Simulation summary

crystal & space group & functional & result \\
\hline
MnFe$_5$P$_6$O$_{24}$ & P1, no. 1 & r²SCAN+U & μ_0M_s 0.027 T \\
Ni$_2$MgCa$_2$ & Immm, no. 71 & DFT-r2SCAN & wavelength at the reflectance minimum 660 nm; reflectance at the dip 56 % \\